DFT results

According to r²SCAN, a magnesium atom occupying a silicon lattice site neighboring oxygen in an interstitial position in beta-silicon nitride (charge -2, atom: N with 1 O at 1.51 Å, 2 Si at 1.71 Å and 1 Mg at 2.02 Å, 1.5 Å from the defect) has a N Bader charge q (ground state) of -1.56 e and a shift in the QTAIM atomic charge of N from its value in the defect-free crystal of 0.75 e.